Computed values

[r2SCAN meta-GGA] CoB2O4 [Imm2]: largest atomic moment = 2.53 μB, magnetisation = 0.00 T, lead of parallel spins over the best other order = -35.1 meV per magnetic atom
[r2SCAN meta-GGA] U2TiO6 [Ccce] (remark: the magnetic order is undecided): largest atomic moment = 1.67 μB, magnetisation = 0.41 T, lead of parallel spins over the best other order = 0.0 meV per magnetic atom
[r2SCAN meta-GGA] K2GdReH6 [Fm-3m]: largest atomic moment = 6.85 μB, magnetisation = 0.63 T, lead of parallel spins over the best other order = 1 meV per magnetic atom
[r2SCAN meta-GGA] Mn2Ni3Si3 [P63/mcm] (remark: the magnetic order is undecided): largest atomic moment = 3.51 μB, magnetisation = 0.84 T, size of the spin polarisation at Fermi level = 22 %, lead of parallel spins over the best other order = 1 meV per magnetic atom